DFT results

We ran vdW-DF-cx on a (110)-oriented film of Fe1 Ni1 (parent-cubic {110} orientation, thickness of about 10 Å, with replacement of the outermost iron by manganese) and found that its N(E) within ~0.2 eV of EF is 0.915 states/eV per atom, its electron spin polarization in an energy window around EF is -62.35 % and its largest on-site spin moment is 3.949 μB. We ran r2SCAN+SOC on the (0 1 0) facet of Au2 Pd1 Sn4 (C2/m, No. 12) (8.3 Å slab) and found that its work function is 4.5 eV. When W replacing Hf (site 2 of 2) in C7 Hf3 Ta4 (P1̄, No. 2) (on 1 of 6 sublattice sites) is calculated with r2SCAN+rVV10, the N(E) within ~0.4 eV of EF is 0.274 states/eV per atom. We ran r2SCAN meta-GGA on the (1 1 0) facet of In1 Ir4 Sc5 (P4/mmm, No. 123) (6.6 Å slab) and found that its calculated bandgap energy is 0.0 eV. When Ga replacing As in As1 Ni5 Si1 (P4/mmm, No. 123) (on 1 of 4 sublattice sites) is calculated with r2SCAN meta-GGA, the N(E) within ~0.4 eV of EF is 0.412 states/eV per atom. When the (1 0 0) facet of S1 Sc4 Te5 (C2/m, No. 12) (8.4 Å slab) is calculated with r2SCAN meta-GGA, the mean nearest-neighbour (NN) spacing is 2.770 angstrom, the film thickness (nucleus to nucleus) is 5.720 angstrom and the shortest interatomic contact is 2.564 angstrom. We ran DFT (PBEsol) on Al2 Cu3 Ti1 (P6₃/mmc, No. 194) and found that its N(E) within ~0.4 eV of EF is 0.467 states/eV per atom. When the (110) surface of CaIrO3 (Cmcm) (12.1 Å film) is calculated with HSE06 hybrid DFT (remark: doubtful), the magnetization M is 0.2 μB/atom. We ran DFT (PBEsol) on Cd1 Hg6 S2 Te8 Zn3 (Cm, No. 8) and found that its calculated bandgap energy is 0.0 eV. We ran HISS on Sn replacing Tl (10-fold site) in Sr5 Tl3 (Fmmm, No. 69) (on 1 of 12 sublattice sites) and found that its N(E) within ~0.4 eV of EF is 0.763 states/eV per atom. When Cd replacing Ag (next to 5 Ag and 5 Sc) in Ag3 Au1 Sc2 (P4mm, No. 99) (on 1 of 12 sublattice sites) is calculated with DFT (PBEsol), the energy of substitution is 0.1 eV. We ran DFT-LDA on a sheet of YSiTe3 and found that its valence band maximum below the vacuum level is 5.9 eV.